Compound & Space group & Theory & Remark & Energy of mixing from BaIrRh2In4 and SrIrRh2In4 in the R-3m structure [meV/atom] \\
\hline
BaSrIr$_{2}$Rh$_{4}$In$_{8}$ & P2/m, monoclinic & vdW-DF2 & doubtful: it includes the strain energy of another functional's geometry & 1.683 \\